Simulation summary

Compound  Symmetry  Case  Functional  Result  experimental value
Na3ScCl6  P21/c  Zr substituting for Sc, 1 in 4  DFT-PBE  net spin moment of the cell 1 μB; largest spin moment on one atom 0.526 μB  -
Nb2O5  C2/m  -  PBE0@PBE  calculated band gap 5.15 eV  Nb2O5 (phase not stated): band gap 3.4 eV (n-type)
zinc blende ZnS  F-43m  neutral Zn vacancy, 32-atom cell, Zn-rich  PET-OMat-S (machine-learned potential)  formation energy 4.18 eV  -
Ga3AlAs4  Cm  (010) surface, 8.1 Å film  HSE06@PBE  electron affinity 3.60 eV  -